DFT results

Compound & Symmetry & System & Method & Work function [eV] \\
\hline
Ca2AlF8 & - & (100) film, about 13 Å thick (on the ordered crystal's own axes), with Ba for the outermost Ca & GGA-PBEsol & 6.2 \\
RhNiCuZn(110) surface & F4̄3m & 6.1 Å thick film & DFT-LDA & 5.2 \\
Ti₄NbGe₃(100) surface & I4/mcm & 10.0 Å thick film & r²SCAN & 4.2 \\
CuBiO₃(100) surface & Pnma & 13.2 Å thick film & GGA-PBEsol & 5.2 \\
HfPdAgIn(110) surface & F4̄3m & 4.7 Å thick film & GGA-PBEsol & 4.3 \\
MgSc₃In₂ & - & (110)-oriented slab, thickness of about 8 Å, with substitution of the outermost In by Al & DFT-LDA & 4.0 \\
HfIn2 & - & (010) film, about 14 Å thick, with Al for the outermost In & r²SCAN & 4.0 \\
AuAg₄Sn & - & (010)-oriented slab, thickness ≈ 9 Å, indices referred to the ordered cell, Sb substituted for the outermost Sn & HSE & 4.4 \\
CaIn3Bi2 & C2/c & (110) surface, 11.2 Å film & WC & 4.0 \\
Nb₂CSb(112̄0) surface & R3̄m & 8.2 Å thick film & BLYP & 3.5 \\
Ti3Rh4Au & R-3m & (10-10) surface, 6.3 Å film & GGA-PBEsol & 4.2 \\
BaIrNiSi₂(100) surface & I4̄m2 & 6.0 Å thick film & HSE & 3.2 \\
Y₅CuIn₄(110) surface & P4/mmm & 4.9 Å thick film & HSE & 3.2 \\
HfRuNiSi₂(100) surface & I4̄m2 & 3.8 Å thick film & GGA-PBEsol & 4.5 \\
ScZrGe(001) surface & P4/nmm & 7.5 Å thick film & rev-vdW-DF2 & 3.3 \\
Nb4WMo5 & P4/mmm & (110) surface, 4.5 Å film & r²SCAN & 4.4 \\